First-principles data

Within LDA, D022 NbPd3 [I4/mmm, #139] is found to have a mean density of states in a window of roughly ±0.4 eV centred on EF of 0.490 states/eV per atom. Within r²SCAN+D3(BJ)-ATM, orthorhombic GeMg2N4Si [Pmn21, #31] is found to have an electron effective mass m* of 0.31 m_0. Within LDA, a tetragonal AsGaInSb(110) slab [P4mm, #99] (10.8 Å thick film) is found to have a mean density of states in a window of roughly ±0.2 eV centred on EF of 0.283 states/eV per atom. A neutral Al vacancy (site 3 of 3) in Y2TiPt3Al4 [P-4m2] (30-atom cell) was studied in r²SCAN+D3(BJ)-ATM, where its mean density of states in a window of roughly ±0.4 eV centred on EF equals 0.657 states/eV per atom. Within TM, a neutral Te vacancy (6-fold site) in TaTe5 [Cmcm] (36-atom cell, Ta-rich) (remark: doubtful: it includes the strain energy of another functional's geometry) is found to have a formation energy of 0.5 eV. Within PET-OMat-S (machine-learned potential), orthorhombic Ni4Si3Ti [Cmm2, #35] is found to have a ΔEf of -0.4 eV atom⁻¹. Within PBEsol, substitutional As on the S site (next to 1 Mg and 3 Ti) in rhombohedral Mg2S8ScTi3 [R-3m, #166] (substituted fraction x = 1/16) (remark: doubtful: the average over energy may be far from the value at the Fermi level itself, and can even change the other way) is found to have a mean density of states in a window of roughly ±0.4 eV centred on EF of 0.619 states/eV per atom. Within HSE06+D3, a sheet of InSnSe3 [P-31m] (1 layer) is found to have an IP of 6.2 eV. Within r²SCAN, a tetragonal AgRhTi4(110) slab [P4/mmm, #123] (4.2 Å thick film) is found to have a mean density of states in a window of roughly ±0.2 eV centred on EF of 1.528 states/eV per atom. The neutral F interstitial in monoclinic Cd3HgS8Zn4 [Pm, #6] (32-atom simulation cell) was studied in HSE06, where its calculated largest energy gap near the Fermi level equals 2.193 eV and its calculated energy of the lowest unoccupied state relative to the highest occupied state equals 0.000 eV. A neutral Ti vacancy in Ti6PdSn [Pm-3] (32-atom cell, from the pure elements) was studied in HSE06 (remark: doubtful: it includes the strain energy of another functional's geometry), where its formation energy equals 2.7 eV. Within r²SCAN, substitutional Pb on the Al site (next to 4 P) in orthorhombic Al4AsP3 [Pmm2, #25] (substituted fraction x = 1/16) is found to have an a-axis lattice constant of 3.945 Å, a b-axis length of 7.880 Å, a c lattice constant of 5.576 Å, an average distance from the dopant site to its 4 nearest neighbors of 2.689 Å and a relative change in volume per atom of 2.678 %.